DFT results

formula; space group; case; method; result
zirconium hafnium titanium oxide Zr2HfTi3O2; Imm2; -; r²SCAN; "D_calc 7.206 g/cc; mean nearest-neighbour (NN) spacing 2.162 Å; unit-cell parameter a 4.726 Å; b lattice parameter 6.124 Å; c 8.544 Å; average distance between Ti and its 2 nearest neighbours 2.097 Å"
Ni2PdZn3; P4/mmm; on the lattice of Rh2PdZn3; r²SCAN; "mean nearest-neighbour (NN) spacing 2.574 Å; ⟨dNN⟩ (Ni site, 8-fold coordination) 2.551 Å"